{"compound": "Pt3Se8Ta", "space_group": "C2/m", "method": "LDA", "remark": "doubtful: it includes the strain energy of another functional's geometry", "formation enthalpy [eV per atom]": -0.42}
{"compound": "GaPu", "space_group": "I4/mmm", "method": "LDA", "remark": "doubtful: it relaxed to a cell whose proportions differ from the given one's by over 8%", "formation enthalpy [eV per atom]": -0.44}
{"compound": "ordered LiAlSe0.5Te1.5", "space_group": "C2", "method": "PBEsol", "formation enthalpy [eV per atom]": -0.76}
{"compound": "NbMoMgC", "space_group": "P-3m1", "method": "r2SCAN+SOC", "remark": "doubtful: it includes the strain energy of another functional's geometry", "formation enthalpy [eV per atom]": -0.18}
{"compound": "ordered CaHg3S2.5Se1.5", "space_group": "P3m1", "method": "PBEsol", "formation enthalpy [eV per atom]": -0.57}
{"compound": "AgMo", "space_group": "R-3m", "method": "mBEEF", "formation enthalpy [eV per atom]": 0.56}
{"compound": "CaCu2Ge2Sc", "space_group": "P-3m1", "method": "AM05", "remark": "doubtful: it includes the strain energy of another functional's geometry", "formation enthalpy [eV per atom]": -0.58}
{"compound": "LiNOSn", "space_group": "Pmmn", "method": "RPA@r2SCAN", "remark": "doubtful: it includes the strain energy of another functional's geometry", "formation enthalpy [eV per atom]": -1.09}
{"compound": "AsCuOPd", "space_group": "P4/nmm", "method": "SevenNet-l3i5 (machine-learned potential)", "formation enthalpy [eV per atom]": -0.30}
{"compound": "AuCd2In2Ir", "space_group": "P4/mmm", "method": "r²SCAN", "formation enthalpy [eV per atom]": -0.16}
{"compound": "Hf3Au3Zn3Al2Ga", "space_group": "P-1", "method": "PBEsol", "formation enthalpy [eV per atom]": -0.41}
{"compound": "Ga2InLa3Rh2", "space_group": "Amm2", "method": "r²SCAN", "formation enthalpy [eV per atom]": -0.72}